formula, symmetry, case, method, result
Ba2Tl2O5, Ima2, -, r²SCAN, energy of formation -1.76 eV/atom
TiTaMnRu, Cmm2, -, PBEsol, volume 14.0 Å³/atom
Li3Cu, Fm-3m, -, PBEsol, "elastic constant C44 21.57 GPa; Drude plasma energy (mean over directions) 6.260 eV; resistivity times mean free path, ρλ (mean over directions) 10.01 10⁻¹⁶ Ω m²; Poisson's ratio (Hill average) 0.368"
SnTiGe2Te2, P4mm, +2.4% strain applied along the [001] axis, r²SCAN, volume 23.0 Å³/atom